rev-vdW-DF2//r2SCAN+rVV10 predicts that the reaction O-MoCl4* + N2H4 → O-MoCl3(NHNH2)* + HCl (co-reactant's ligand exchange; following O-H* + MoCl5 → O-MoCl4* + HCl; the grafted Mo is bonded to one O of the surface) on hydroxylated (101) surface of α-cristobalite SiO2, 4.9 OH nm⁻², all single silanols (A = 1.63 nm² per surface cell) (remark: r2SCAN+rVV10 missed its lab check on barriers; a lower path may exist) has an activation barrier (from the adsorbed state) of 1.32 eV, a transition-state energy (relative to the separated reactants) of -0.34 eV and a reverse barrier (from the adsorbed products) of 0.47 eV.

r2SCAN+rVV10 predicts that the reaction GeH2* → GeH* + H* (decomposition of an adsorbed fragment; the group's H moves to a surface Ge atom that is two bonds from its site) bridging the two atoms of one dimer (Ge and Ge) on otherwise clean Ge(001)-2×1 (2.56 nm² cell) (remark: this method missed its lab check on barriers) has an activation barrier of 0.98 eV and a reverse barrier of 1.10 eV.

ωB97M-V//r2SCAN+rVV10 gives the reaction N-H* + Si2Cl6 → N-Si(SiCl3)Cl2* + HCl on a-Si3N4 with an areal density of 4.3 per nm² for NH2 and 4.3 per nm² for NH (A = 1.16 nm² per cell) (remark: r2SCAN+rVV10 missed its lab check on barriers; includes a surface proton's move; its edge-sharing tetrahedra may be unusually reactive; one patch of a glass that a learned potential made; the slab has a lower form) an activation barrier (from the adsorbed state) of 0.82 eV.

r2SCAN+rVV10 gives the etch step F2(g) → F (on a further Si and a further Si) + F (on its neighbour Si), with the surface's Si-Si parted (the first reaction of F2 near the Ge-Si dimer bond of (*Si)2(*SiH)GeH; Ge in place of the reacting Si atom) on Si(100)-(2×1), with one H on each dimer atom (1.18 nm² cell) (remark: this method missed its lab check on barriers; another bond may react more easily; no saddle was found) an activation barrier (from the start of the path) of 0.00 eV.

RPBE//r2SCAN+rVV10 predicts that the reaction SiH2Cl2(g) → SiHCl2* + H* (dissociative adsorption; SiHCl2 goes to the Ge atom and H to the Si atom) at two bonded surface atoms (bare Si and bare Ge) on otherwise hydrogen-covered silicon (110) surface (A = 1.25 nm² per surface cell) (remark: r2SCAN+rVV10 missed its lab check on barriers) has an activation barrier (from the adsorbed state) of 0.48 eV, a transition-state energy (relative to the separated reactants) of 0.75 eV, a reverse barrier of 1.93 eV and an overall barrier (largest rise from any state to a later one) of 0.75 eV.

optB88-vdW//r2SCAN+rVV10 gives the reaction F* + aniline → NHPh* + HF on amorphous HfO2 with 6.7 F per nm² (1.19 nm² cell) (remark: r2SCAN+rVV10 missed its lab check on barriers; includes a rearrangement of the surface; one patch of a glass that a learned potential made; the slab has a lower form) an activation barrier (from the adsorbed state) of 2.20 eV.

optB88-vdW//r2SCAN+rVV10 predicts that the reaction O-H* + SiH3Me → O-SiH2Me* + H2 (SiH3Me = methylsilane) on amorphous Al2O3 with 7.2 OH per nm² (1.11 nm² cell) (remark: r2SCAN+rVV10 missed its lab check on barriers; a higher saddle may lie on the way; includes a surface proton's move; one patch of a glass that a learned potential made; other bonds change too; the slab has a lower form) has an activation barrier (from the adsorbed state) of 0.86 eV.